Q: What does MACE-MPA-0 (machine-learned potential) give for LaGdGeN2O2 (P3m1, trigonal) (remark: without LO-TO splitting)?
A: The highest Γ-point phonon frequency is 974 1/cm.

Task: estimate the GW (G0W0 from r²SCAN) result for C4H8N2O3 (P21, monoclinic) (at 3 GPa).
Answer: calculated lowest direct bandgap 7.570 eV

Task: estimate the DFT (PBEsol) result for MgSnC2N4 (R-3m, rhombohedral).
Answer: theoretical density 3.513 g cm⁻³, mean nearest-neighbour distance 1.524 angstrom, cell length a 3.485 angstrom, cell parameter along the c axis 30.08 angstrom and mean distance between the tin site and the 6 closest atoms 2.484 angstrom

Task: estimate the DFT (PBEsol) result for Pb5CdSe3Te3 (P3m1, trigonal).
Answer: harmonic mean of the directional hole effective masses 0.180 mₑ

Task: estimate the HSE06 hybrid DFT result for Li2CaMgBr6 (R3, rhombohedral).
Answer: formation energy from the elements -1.8 eV per atom

Task: estimate the PET-OMAD-S (machine-learned potential) result for SnPb4S2Te3 (I4mm, tetragonal) (+1.6% biaxial strain in the (001) plane, other dimensions held).
Answer: total energy per atom referenced to zero strain 5.669 meV per atom and average in-plane stress (tensile positive) 1.802 GPa

Q: What does DFT-LDA give for Pt3HfTeSe7 (P3m1, trigonal) (at 1 GPa)?
A: The density of electronic states g(E) within roughly 0.4 eV on either side of the Fermi level is 0.293 states/eV per atom.

Q: What does DFT (PBEsol) give for LaNiGa3 (I4mm)?
A: The density of electronic states g(E) within roughly 0.2 eV on either side of the Fermi level is 0.496 states/eV per atom.

Task: estimate the PET-OMAD-S (machine-learned potential) result for VCuAl (P4/nmm, tetragonal).
Answer: elastic stiffness coefficient c44 85.45 GPa and ν (Hill average) 0.321

Q: What does DFT (PBEsol) give for Ba2SrHgO4 (P2/m, monoclinic)?
A: The lowest zone-center optical phonon frequency (negative if imaginary) is -71.94 1/cm.

Q: What does CHGNet 0.3.0 (machine-learned potential) give for PuCoC2 (Amm2, orthorhombic) (+2.25% biaxial strain in the (001) plane)?
A: The total energy per atom referenced to zero strain is 6.495 meV per atom and the average in-plane stress (tensile positive) is 3.426 GPa.

Q: What does DFT (PBEsol) give for CoIr4Zn (P4/mmm, tetragonal)?
A: The theoretical density is 18.45 g cm⁻³, the mean nearest-neighbour distance is 2.632 angstrom, the cell length a is 2.690 angstrom, the cell parameter along the c axis is 11.11 angstrom and the mean distance between the iridium site and the 12 closest atoms is 2.668 angstrom.

Q: What does r2SCAN meta-GGA give for NbMo2Pt2Al4 (C222) (at 4 GPa)?
A: The cell length a is 4.718 angstrom, the cell parameter along the b axis is 8.425 angstrom, the cell parameter along the c axis is 6.896 angstrom, the theoretical density is 9.485 g cm⁻³, the mean nearest-neighbour distance is 2.621 angstrom and the mean distance between the molybdenum site and the 10 closest atoms is 2.724 angstrom.

Task: estimate the rVV10 result for C5H4F2OS2 (C2/c, monoclinic).
Answer: lowest zone-center optical phonon frequency (negative if imaginary) 47.57 1/cm

Q: What does rVV10 give for C30H36Br2N2O4 (P-1, triclinic) (at 1 GPa) (remark: doubtful: the cell isn't fully relaxed; without LO-TO splitting)?
A: The highest Γ-point phonon frequency is 3133 1/cm.

Task: estimate the SevenNet-l3i5 (machine-learned potential) result for Y2MnNi4As3 (P-4m2, tetragonal).
Answer: V/N 16 Å^3/atom

Q: What does vdW-DF3-opt2 give for Sr5Ag (P4/mmm)?
A: The density of electronic states g(E) within roughly 0.2 eV on either side of the Fermi level is 1.062 states/eV per atom.

Task: estimate the B3LYP result for CSe (Pnma, orthorhombic) (at 1 GPa).
Answer: calculated band gap 3.8 eV

Task: estimate the DFT (PBEsol) result for Au2InGaSe2Te2 (C2, monoclinic) (remark: without LO-TO splitting).
Answer: highest Γ-point phonon frequency 219 1/cm

Task: estimate the HSE06+D3(BJ) result for C12H10Cl2HgN2O4 (P-1, triclinic) (at 0.5 GPa).
Answer: average electron effective mass 4.31 mₑ

Q: What does rev-vdW-DF2 give for ZrPt3Se6Te2 (P3m1, trigonal)?
A: The V/N is 23 Å^3/atom.

Task: estimate the ωB97X result for BeCdHgSe3 (P3m1, trigonal) (+1% biaxial strain in the (0001) plane).
Answer: calculated band gap 5.6 eV

Q: What does HSE06@PBE give for monoclinic Ba2BiSbO6?
A: The calculated band gap is 2.7 eV.

Task: estimate the HSE06 hybrid DFT result for In2Ga2ZnCuO8 (Pm, monoclinic) (+1% uniaxial strain along [010]).
Answer: magnetization M 0.1 Bohr magnetons per atom